Simulation summary

simulation model 2 of a non-crystalline SiO$_2$ layer over non-crystalline InGaZnO$_4$, added F atom (bonded to 1 Ga at 1.85 Å; 4.0 Å into the amorphous InGaZnO4 from the interface) at an O vacancy with added F (charge +1; 4.0 Å into the amorphous InGaZnO4 from the interface) in a stack by PBEsol ΔSCF on HSE06 geometries (remark: atoms' shifts narrowly missed their lab check; one small model of the interface; includes a wider rearrangement of the stack; atoms move off their sites) -> core-level F 1s binding energy (from the valence band maximum of amorphous InGaZnO4, calibrated to one measured line) 683.27 eV
anion-substituted WZ Zn$_{0.67}$Mg$_{0.33}$O ([S] = 8.33% of anions), stress-free, one Zn$_{32}$Mg$_{16}$O$_{44}$S$_4$ SQS, homogeneous ferroelectric reversal along the path through the layered-hexagonal nonpolar reference by LDA (remark: the same calculation in r2SCAN+rVV10 missed its lab check; real films switch at far lower fields) -> intrinsic coercive field from the path's steepest slope (forward) 15.8 MV/cm, intrinsic coercive field from the path's steepest slope (backward) 14.4 MV/cm
the reaction Ru(acac)2(CO)2(g) + 25/3 O3(g) → Ru(s) + 12 CO2(g) + 7 H2O(g), acac: acetylacetonate by optB88-vdW//rev-vdW-DF2 (remark: this method missed its lab check, putting depositions too far uphill) -> electronic reaction energy -62.31 eV, reaction free energy with each gas at 1 bar (200 °C) -68.41 eV, reaction free energy with each gas at 1 bar (300 °C) -69.72 eV, reaction free energy with each gas at 1 bar (400 °C) -71.01 eV
layered hexagonal ZnO co-doped with 16.7 cat% Li and 16.7 cat% Ga, held flat, zero stress, one Zn$_{32}$Li$_8$Ga$_8$O$_{48}$ special quasirandom structure (SQS) by HSE06 on r²SCAN+rVV10 geometries (remark: this method missed its lab check) -> calculated band gap (counting any defect levels) 2.19 eV
Mo((CH3)3CN)2Cl2 adsorbed on Mo(110) precovered with 2.3 (CH3)3CN per nm², 1.75 nm² cell by optB88-vdW//rev-vdW-DF2 (remark: the same calculation in rev-vdW-DF2 missed its lab check on clean surfaces; it may split as it lands) -> adsorption energy (negative if bound) -3.56 eV
rutile titanium(IV) oxide (space group P4$_2$/mnm), vacant O site ($\mathrm{Va_{O}}$), charge 0, spin 1, about C1 symmetry, nucleus: O with 3 Ti at 1.88 to 1.98 Å, 8.35 Å from the atom with the most spin by HSE06 -> isotropic ¹⁷O hyperfine coupling a 3.40 MHz, axial ¹⁷O hyperfine coupling b (A∥ = a + 2b) -1.64 MHz, net spin on the atom (in its Voronoi cell) 0.017 electrons, net s spin on the atom (in its PAW sphere) -0.001 electrons, net p spin on the atom (in its PAW sphere) -0.009 electrons
SnS monolayer (SnS structure type), at -2% strain along the armchair axis with the other axis held, in a form that is relaxed from a start with the two planes slid opposite ways, and the metals close together between the chalcogens, on the polar form's lattice by PBEsol (remark: not checked against measurements; it has no polar well) -> energy relative to the polar form 485.91 meV per 4-atom cell
IrO(chd) adsorbed on Ir(100), chd: 1,3-cyclohexadiene by rev-vdW-DF2 -> shortest bond from adsorbate Ir to surface Ir 2.52 Å, shortest bond from adsorbate C to surface Ir 2.16 Å, shortest bond from adsorbate O to surface Ir 1.97 Å, longest Ir-C bond length within the adsorbate 2.17 Å, longest C-C bond length within the adsorbate 1.53 Å, Ir-O bond length within the adsorbate 1.88 Å
HCHO(ad) → CH$_2$(ad) + O(ad) on EtCp/Rh(111) (EtCp precoverage 1.9 × 10¹⁴ cm⁻²), A = 1.57 nm² by rev-vdW-DF2 (remark: this method missed its lab check on clean surfaces' barriers; the clean surface's cell may differ in width) -> energy of the transition state less that on the clean surface, both relative to the gas 0.04 eV
slab model of the monoclinic HfO$_2$ (111) surface (P21/c, free-standing, 6 cation layers), bare, 1 Si replacing Hf per 49 Å² cell, dopants in the second cation layer of the film by r²SCAN+rVV10 (remark: not checked against measurements) -> mean change on doping in the bond vectors of cation layer 1 (counted from the face near the dopants) 0.27 Å, mean change on doping in the bond vectors of cation layer 2 (counted from the face near the dopants) 0.34 Å, mean change on doping in the bond vectors of cation layer 3 (counted from the face near the dopants) 0.13 Å, mean change on doping in the bond vectors of cation layer 4 (counted from the face near the dopants) 0.05 Å, mean change on doping in the bond vectors of cation layer 5 (counted from the face near the dopants) 0.03 Å, mean change on doping in the bond vectors of cation layer 6 (counted from the face near the dopants) 0.01 Å
amorphous Al2O3 on amorphous In3GaZn2O8, O atom (bonded to 2 Al at 1.75 to 1.91 Å and 1 In at 2.21 Å; 2.5 Å from the defect's centre; 0.9 Å into the amorphous Al2O3 from the interface) at an O vacancy (charge 0; 0.1 Å into the amorphous In3GaZn2O8 from the interface) in a stack by r²SCAN ΔSCF on HSE06 geometries (remark: atoms' shifts narrowly missed their lab check; one small model of the interface; not converged with the cell's size) -> core-level O 1s binding-energy shift (relative to the mean line inside the amorphous Al2O3 without the defect) -0.52 eV
hydroxylated wurtzite ZnO(0001), with 5.6 bridging OH per nm², surface Zn atom (bonded to 4 O; 1.3 Å below the adsorbate-free surface's top heavy atom) beside the adsorbed product of the step O-Sn(OMe)3* + H2O → O-Sn(OH)(OMe)2* + MeOH (earlier: Sn(OMe)4 monomer binds at O-H and loses OMe as MeOH), coverage 0.92 per nm² by HSE06 ΔSCF on r²SCAN+rVV10 geometries (remark: its lab check passed, but had no case like this; the slab has an unscreened polarization field; the slab's own field lowers the top's lines by roughly 0.2 eV against the substrate's; the product may have lower forms) -> core-level Zn 2p3/2 binding-energy shift (relative to the substrate's own line) 0.78 eV
monoclinic zirconium(IV) oxide, Ga-vacancy pair ($\mathrm{Ga_{Zr}}$–$\mathrm{Va_{O}}$), charge 0, spin 1/2, on the O site with 3 Zr at a mean 2.09 Å, about C1 symmetry, nucleus: O with 3 Zr at 2.06 to 2.17 Å, 4.58 Å from the atom with the most spin by PBEsol on HSE06 geometries (remark: this charge is never the stable one) -> isotropic ¹⁷O hyperfine coupling a -10.5 MHz, axial ¹⁷O hyperfine coupling b (A∥ = a + 2b) -4.73 MHz, quadrupole coupling eQVzz/h of ¹⁷O 1.50 MHz, net spin on the atom (in its Voronoi cell) 0.056 electrons
0°-aligned CdCl$_2$-on-GaSe heterobilayer in the AbbA CaB registry, bottom-up stacking notation, uppercase anions, strained into a commensurate 1×1 cell by HSE06 on r²SCAN+rVV10 geometries (remark: not checked against measurements) -> calculated band gap 2.65 eV
amorphous oxide of In and Ga in the atomic ratio 3:1, Ga atom (bonded to 4 O; 3.45 Å from the defect) at an O vacancy (charge 0; the missing O was bonded to 2 In and 2 Ga; nearest metals Ga at 1.7 Å, In at 2.3 Å, Ga at 2.4 Å, In at 2.5 Å and Ga at 3.5 Å) by r2SCAN (remark: such values missed their lab check; a learned potential made the glass; the structure isn't a minimum in HSE06; it may ionize in a larger cell) -> quadrupole coupling C_Q of ⁷¹Ga 13.5 MHz, field-gradient asymmetry η 0.43
amorphous InGaZnO4, reaction Zn-O + NH3 → Zn-NH2 + H-O of one molecule with one Zn-O bond, at one 1.95 Å bond picked for a low transition state and for a low product, with the attacked Zn bonded to 4 O, and the leaving O to 2 Zn, 1 Ga and 1 In at angles of 90°, 104° and 157° to the bond by PBE0-D3(BJ) on r²SCAN+rVV10 geometries (remark: a learned potential made the glass; the attacked bond doesn't fully break) -> calculated gap of the cell at Γ (in the product) 3.04 eV
antipolar orthorhombic (Pbca) HfO$_2$ with Sr on 3.12% of cation sites, compensating vacancies on 1.56% and uncompensated vacancies on 1.56% of O sites, zero stress, one Hf$_{31}$SrO$_{62}$ special quasirandom structure (SQS) by PBEsol (remark: not checked against measurements) -> calculated band gap (counting any defect levels) 1.51 eV
wurtzite aluminium nitride (space group P6$_3$mc), Ga-Ge pair ($\mathrm{Ga_{Al}}$–$\mathrm{Ge_{Al}}$), charge 0, spin 1/2, about Cs symmetry, nucleus: N with 3 Al at 1.86 to 1.90 Å and 1 Ge at 1.97 Å, 1.97 Å from the atom with the most spin, mean of 2 alike by r²SCAN on HSE06 geometries (remark: this charge is never the stable one) -> quadrupole coupling eQVzz/h of ¹⁴N 1.46 MHz, net spin on the atom (in its Voronoi cell) 0.148 electrons
regular Si-Si bond near the SiO$_2$/Si(110) interface (model 2), 1.8 Å into the Si from interface 2, at a site bonded to 1 O + 3 Si by HSE06 (remark: one site in one model) -> shortest distance across the site, Si-Si (charge state 0) 2.32 Å
amorphous oxide of In and Zn in the atomic ratio 1:3, Zn atom (bonded to 4 O; 3.00 Å from the defect) at interstitial H (charge +1; as a hydroxyl; nearest metals Zn at 2.4 Å, Zn at 2.4 Å, Zn at 2.5 Å, Zn at 2.5 Å and In at 3.0 Å) by LAK on r²SCAN geometries (remark: such values missed their lab check; a learned potential made the glass; includes a lasting rearrangement of the glass; the sign means little, as η is near 1) -> quadrupole coupling C_Q of ⁶⁷Zn 25.4 MHz
tantalum(III) nitride (space group P-6m2), $\mathrm{I_{i}}$ diffusion, in its equilibrium configuration I kicks out a host N atom and occupies its site by RPBE on rescaled r²SCAN geometries (remark: not checked against measurements; the small cell strains the interstitial, raising its energy; the small cell strains the saddle, raising its energy; a lower path may have been missed) -> migration barrier for diffusion within the (001) plane (without zero-point energy) 5.21 eV, migration barrier for diffusion within the (001) plane (with zero-point energy from r2SCAN) 5.19 eV
OH⁻-induced splitting of SiF$_3$-OSiH$_3$ (SiO$_2$ model cluster) at its Si–O bond under aqueous conditions, 6 additional explicit H₂O, etchant at 1 mol L⁻¹, associative reaction path by ωB97M-V/SMD//B3LYP-D4 (remark: this method missed its lab check; the change with temperature is unreliable) -> Gibbs energy barrier at 80 °C (largest rise from the reactants or any minimum reached first) 54.2 kJ/mol, log10 of the Eyring rate per bond in s⁻¹ (80 °C, 1 mol/L of etchant) 4.8
α-cristobalite SiO2(101) with 4.9 single silanols per nm², reaction In-O-H* + ZnEt2 → In-O-ZnEt* + C2H6 (next cycle's ligand exchange; following O-H* + InMe3 → O-InMe2* + CH4 and then O-InMe2* + H2O → O-InMe(OH)* + CH4 and then O-InMe(OH)* + H2O → O-In(OH)2* + CH4; the grafted In is bonded to one O and one OH of the surface), 1.63 nm² cell by r²SCAN+rVV10 (remark: not checked against measurements; the starting surface has a lower form) -> adsorption energy before reaction (negative if bound) -0.78 eV
tungsten silicide (space group I4/mmm), C11b phase, under uniaxial tensile stress along [111] by r2SCAN (remark: not checked against measurements; in r2SCAN an instability sets in before the peak) -> engineering tensile strain at the peak stress 17.5 %
4H-carborundum, Si-Ti pair ($\mathrm{Si_{C}}$–$\mathrm{Ti_{Si}}$), 4H polytype, charge +3, spin 1/2, on the quasi-cubic site of C and the quasi-cubic site of Si, about Cs symmetry, nucleus: Si with 4 C at 1.85 to 1.92 Å, 2.81 Å from the atom with the most spin, mean of 2 alike by PBEsol on HSE06 geometries (remark: the ground state is unsure) -> net spin on the atom (in its Voronoi cell) 0.004 electrons
hydroxylated m-HfO$_2$(-111) surface (OH coverage: 2.3 nm⁻² terminal, 2.3 nm⁻² bridging), band of the Hf-O stretch of O bonded to Hf and Si (mixed with the antisymmetric Hf-O stretch of O bonded to three Hf and Si; Si-O stretch of O bonded to three Hf and Si; one mode per cell) at the reacting site after the step O-H* + Si(nPr)Cl3 → O-Si(nPr)Cl2* + HCl, simulation cell of 1.3 nm² by r²SCAN+rVV10 (remark: the product may have lower forms) -> mean length of the stretching bonds 2.048 Å, Cartesian force constant between the bond's two atoms (along the bond) 10.3 eV/Å², share of the named motion in the band 51 %
amorphous Si$_2$N$_2$O surface with 1.7 NH$_2$/nm², 3.4 OH/nm² and 3.4 NH/nm², etch step (*NH)2(*O)Si(OH) + HF(g) + NH3(g) → (*NH)2SiF(OH) + *OH + NH3(g) (HF breaking the Si-O back bond, with NH3 as the proton's relay), at the Si atom initially bonded to two O (1.62, 1.66 Å) and two N (1.70, 1.73 Å), 1.66 Å bond cleaved, 1.18 nm² surface cell by r²SCAN+rVV10 (remark: this method missed its lab check on barriers; a higher saddle may lie on the way; a proton is already shared or passed in the adsorbed state; its edge-sharing tetrahedra may be unusually reactive; one patch of a glass that a learned potential made; one site of one small amorphous model; the surface is metastable, as it has a lower form) -> activation barrier (from the adsorbed state) 1.39 eV
Ni(iPr-dad)2 adsorbed on Ni(111), iPr-dad: 1,4-diisopropyl-1,4-diazabutadiene by optB88-vdW//rev-vdW-DF2 (remark: the same calculation in rev-vdW-DF2 missed its lab check on binding energies) -> harmonic free energy of adsorption at 10 Pa (200 °C) -1.32 eV, harmonic free energy of adsorption at 10 Pa (300 °C) -0.95 eV, harmonic free energy of adsorption at 10 Pa (400 °C) -0.59 eV
platinum dialuminide (space group Fm-3m), freestanding 1.46-nm-diameter nanowire oriented along the [110] direction, 41 atoms/cell, cell formula Al$_{27}$Pt$_{14}$, 300 K, I ∥ wire axis by r2SCAN (remark: not checked against measurements) -> ballistic conductance (Fermi level shifted by -0.2 eV) 10.0 G₀, ballistic conductance (Fermi level shifted by -0.1 eV) 9.54 G₀, ballistic conductance (Fermi level shifted by +0.1 eV) 9.32 G₀, ballistic conductance (Fermi level shifted by +0.2 eV) 10.6 G₀
gaseous GaCl3(PMe3), name: trichloro(trimethylphosphine)gallium by binary-encounter-Bethe (BEB) theory on G0W0 levels//ωB97X-D3(BJ) (remark: this method missed its lab check) -> peak total electron-impact ionization cross section 25.6 Å²
the intermediate in the aqueous cleavage of the Si-N bond of Si(OH)3-NH2 (a cluster model of silicon nitride) by HF, no further explicit waters, etchant at 1 mol/L, associative path; at this point: adduct by B3LYP-D4/C-PCM -> Si-N distance (bond to the leaving group) 1.953 Å, Si-F distance (new bond) 1.711 Å, angle between the new bond and the bond to the leaving group 180 degrees
the reaction MoCl5* → MoCl4* + Cl* on Si-terminated tetragonal MoSi2(112) precovered with 5.6 I per nm², 1.24 nm² cell by r²SCAN+rVV10//rev-vdW-DF2 (remark: the same calculation in rev-vdW-DF2 missed its lab check on clean surfaces' barriers; the surface itself rearranges; the layer rearranges into a higher form than its reference, and a lower one may exist; the search may have missed a lower arrangement of the layer) -> activation barrier from the adsorbed reactant 0.23 eV, reverse activation barrier from the separately adsorbed products 0.33 eV